According to rev-vdW-DF2, mitrofanovite Pt₃Te₄ has a DOS near EF (about ±0.4 eV) of 0.334 states/eV per atom.
At the r²SCAN level, Ge₃Mn₂PdSc₃ (space group #38) (remark: not the ground state) shows a DOS near EF (about ±0.4 eV) of 0.498 states/eV per atom, a spin polarization near the Fermi level of -14.31 % and a largest local magnetic moment (spin contribution) of 3.797 Bohr magnetons.
According to optPBE-vdW, Cu_Ni in Fe₃NNi (space group #221) (1 in 8) has a DOS near EF (about ±0.4 eV) of 1.171 states/eV per atom, a spin polarization near the Fermi level of -35.93 %, a net spin magnetic moment per cell of 50.13 Bohr magnetons and a largest local magnetic moment (spin contribution) of 1.886 Bohr magnetons.
According to HISS, a neutral Co vacancy (next to 3 Ga and 6 Hf) in Hf3Co2Ga4 (space group P3) (27-atom cell) has a DOS near EF (about ±0.4 eV) of 0.303 states/eV per atom.